First-principles data

With r²SCAN, we obtain for ordered In₀.₅Al₁.₅NSb in #8 an avg. NN distance at the Sb site (4 neighbors) of 2.934 Å.
Calculations on K₃Hf₂ZrTe₆ in #8 with MACE-MPA-0 (machine-learned potential) yield an incompressibility of 33 GPa.
Calculations on SrCu₂O₂ in #141 (+1% [001] uniaxial strain) with GGA-PBEsol yield a lowest zone-center optical phonon frequency (negative if imaginary) of 51.31 cm⁻¹, an isotropic average of the lattice thermal conductivity tensor at 300 K of 2.473 W/mK, a basal-plane (⊥ c) lattice thermal conductivity at T = 300 K of 2.375 W/mK, a lattice thermal conductivity in the c direction at 300 K of 2.668 W/mK and an orientation-averaged phonon thermal conductivity at 300 K for isotopically pure material of 2.481 W/mK.
With optB88-vdW, we obtain for PdSiS3 in C2/m a V/N of 20.9 Å³/atom.
With HISS, we obtain for ZrHf₂W in #123 (fixed ZrTi₂W cell) a theoretical bandgap energy of 0.00 eV.
With PET-MAD-S 1.6 (machine-learned potential), we obtain for IrIn₆ in #123 (under biaxial strain of +3% in the (110) plane, other dimensions fixed) a strain energy per atom of 14.77 meV/atom and an average of the two in-plane principal stresses (tension taken as positive) of 2.988 GPa.
With r²SCAN, we obtain for K₂HfCl₂I₄ in #12 a shortest Cl–neighbor distance in the first coordination shell of 2.426 Å and a maximum distance from Cl to its first-shell neighbors of 2.426 Å.
With r²SCAN, we obtain for geikielite (MgTiO₃) in #148 (biaxial ε_∥ = +1%, (11-20) plane) a strain energy per atom of 2.022 meV/atom and an average of the two in-plane principal stresses (tension taken as positive) of 3.122 GPa.
With HSE, we obtain for hexagonal GeSb₄Te₇ in #164 (+0.75% [11-20] uniaxial strain) a theoretical minimum direct band gap of 0.523 eV.
With AM05, we obtain for TiVW in #129 an average DOS within approximately ±0.2 eV of the Fermi level of 1.445 states/eV per atom.
Calculations on PbSiTe3 in P-31m with HSE yield a theoretical bandgap energy of 0.00 eV.
With MACE-MPA-0 (machine-learned potential), we obtain for Mn2CoGe in F-43m (+4.5% shear strain between [110] and [001]) a strain energy per atom of 10.58 meV/atom and a shear stress τ of 6.323 GPa.